When an individual palladium adatom on the surface of monolayer 1T-PtS2 is calculated with PBEsol (remark: the same calculation in r2SCAN+rVV10 missed its lab check on metal adatoms), the adsorption energy from the free atom (negative if bound) is -2.828 eV.
When O/Pt(100) (single adatom) is calculated with RPBE (remark: not checked against measurements), the adsorption energy from the free atom (negative if bound) is -3.927 eV.
When a single Nb adatom on uncoated AlN(10-10) is calculated with PBEsol (remark: the same calculation in r2SCAN+rVV10 missed its lab check on metal adatoms; functionals disagree on its spin), the adsorption energy from the free atom (negative if bound) is -4.386 eV.
We ran PBEsol on Bi/W(211) (single adatom) (remark: the same calculation in r2SCAN+rVV10 missed its lab check on metal adatoms) and found that its adsorption energy from the free atom (negative if bound) is -5.095 eV.